DFT results

alpha-GaN, silicon incorporated on the gallium sublattice next to calcium incorporated on the gallium sublattice (Si$_\text{Ga}$–Ca$_\text{Ga}$), charge +1, spin 1/2, about C1 symmetry, nucleus: Ga with 4 N at 1.94 to 1.95 Å, 3.38 Å from the atom with the most spin; r2SCAN on HSE06 geometries (remark: the isotropic part lacks core polarization; in a test radical the isotropic part was over 25% off the all-electron value); isotropic ⁶⁹Ga hyperfine coupling a: -16.8 MHz; axial ⁶⁹Ga hyperfine coupling b (A∥ = a + 2b): 0.58 MHz